Simulation summary

- Pb4SSe2Te (R3m, no. 160), under 4 GPa pressure: hybrid DFT (HSE06) (remark: without LO-TO splitting) highest Γ-point phonon frequency 217 1/cm
- ordered Mo0.25W0.75 (Immm, no. 71), ε_biax = +2% in the (010) plane, all other strains zero: DFT (r2SCAN) (remark: without LO-TO splitting) highest Γ-point phonon frequency 237 1/cm